CaPt2Sb2 in P21/m by r²SCAN → bare plasma frequency ωpl 3.74 eV, Fermi velocity vF (rms) 5.91 ×10⁵ m/s, ρλ 21.9 ×10⁻¹⁶ Ω m², minimum plasma energy ħω_p 2.57 eV, ωp,max 4.70 eV, figure of merit ρλ along the optimal transport axis 14.8 ×10⁻¹⁶ Ω m²
tetragonal Hf3Ru2Au in P4/mmm by r²SCAN → real part of the dielectric constant at a wavelength of 633 nm -0.15, absorptive part ε2 of the complex permittivity for 633 nm light 17
tetragonal Sr2MgGa in P4/mmm by r²SCAN → real part of the dielectric constant at a wavelength of 633 nm -8.1, absorptive part ε2 of the complex permittivity for 633 nm light 12
BaMgZnV2O8 in Iba2 by r2SCAN shifted to the HSE06 gap → direct absorption onset at α = 1 μm⁻¹ 4.87 eV, calculated optical absorption onset relative to Eg 0.07 eV, direct absorption onset at α = 10 μm⁻¹ 5.09 eV, direct absorption coefficient at 589 nm 0.00 per μm, η_max of an ideal 0.5 μm thick solar cell (direct transitions only) 0.0 %
Pd12Pt5Ag in C2/m by r²SCAN → calculated E_gap 0.00 eV
orthorhombic Ca2SnSe4 in Pbam by r2SCAN+rVV10 → effective hole mass parallel to b 0.64 m0, effective hole mass along the crystallographic c axis 0.92 m0, a-axis hole effective mass 2.7 m0
V2WMo2 in C2/m by r²SCAN → calculated band gap including spin-orbit coupling 0.00 eV
tetragonal Ba2Pd4AuSb3 in P-4m2 by r²SCAN → ε″ (interband, 3 eV) 8.0, ε″ (interband, 5 eV) 6.7
tetragonal Ba5Ga2Bi in I4/mcm by r²SCAN → Ga magnetic moment 0.07 Bohr magnetons
monoclinic K2(H6TeO6)(NO3)2·2H2O in P2_1/c by r²SCAN → me* along b 1.2 m0, effective electron mass m*e (∥ [10−1]) 2.0 m0, effective electron mass at 26° to the a* axis 6.9 m0
rhombohedral ordered NaIn0.75Ga0.25O2 in R-3m by r²SCAN → E above hull 28 meV/atom, E_coh per atom 4.21 eV atom⁻¹, density 5.56 g/cm3
LaTiGe in I4/mmm by r²SCAN → formation energy -0.72 eV atom⁻¹